Calculated properties

compound & space group & system & method & bulk modulus [GPa] & observed \\
\hline
tetragonal InCuAg$_2$ & I$\bar{4}$m2 & - & PET-MAD-S 1.6 (machine-learned potential) & 90 & - \\
cubic TlSr & Pm$\bar{3}$m & - & PBEsol & 30 & - \\
hexagonal TaVC$_2$ & P$\bar{6}$m2 & - & r2SCAN & 257 & - \\
α-GeTe & - & pressure: 0.5 GPa & PBEsol & 47 & GeTe (R3m) at ambient pressure: bulk modulus = 49.9 GPa \\